compound	space group	case	method	remark	result
cristobalite-like germanium(IV) selenide	I$\bar{4}$2d	F$_{\mathrm{Se}}$ defect	DD-RSH-CAM	this method missed its lab check	ε(+/0) − E$_{v}$ 1.20 eV; donor ionization energy (+/0) 1.68 eV; acceptor ionization energy (0/-) 1.48 eV; E$_{c}$ − ε(0/-) 1.40 eV
(Al_Hf, V_O) defect pair at the 180° domain wall parallel to (010) in the polar orthorhombic Pca2₁ phase of HfO$_{2}$	-	with the tetragonal pattern kept and the polar layers in register, charge +1, defect at (0, 0, 0) and (-0.25, -0.25, -0.25) of the non-polar parent's cell, 3-fold O site, one defect per 53 Å² of wall, wall moving with oxygen staying in its cation tetrahedron	LDA on r2SCAN+rVV10 geometries	not checked against measurements; the defect partly reverses its neighbours; the wall slides freely from some places; only estimated from the clean wall's barrier; uncorrected for its images' field, which can attract the wall	highest overall energy barrier for domain-wall motion past the defect in the easier direction 1.192 eV; highest overall energy barrier for domain-wall motion past the defect in the harder direction 1.936 eV